{"compound": "orthorhombic rhodium silicide RhSi", "space_group": "Pnma", "system": "off-stoichiometric, +0.2 at.% Rh", "method": "RPBE + transition-state theory with r2SCAN vibrations", "remark": "the same calculation in r2SCAN missed its lab check on diffusion in compounds; a lower path may exist", "Arrhenius activation energy at 300 °C of the net-transport (not tracer) diffusivity of Rh (along c) [eV]": 1.37, "log10 of the net-transport (not tracer) diffusivity of Rh in cm²/s at 100 °C (along c)": -24.6, "log10 of the net-transport (not tracer) diffusivity of Rh in cm²/s at 300 °C (along c)": -18.1, "log10 of the net-transport (not tracer) diffusivity of Rh in cm²/s at 400 °C (along c)": -16.3}